Simulation summary

With vdW-DF2, we obtain for Mo3VS8 (P-6m2) (+1.5% biaxial strain in the (0001) plane) a density of states within about 0.4 eV of the Fermi level of 0.162 states/eV per atom, a spin polarisation near the Fermi level of -16.31 %, a largest spin moment on one atom of 1.118 μB, an energy relative to the unstrained cell of 5.844 meV/atom and a mean in-plane stress, positive in tension of 2.989 GPa.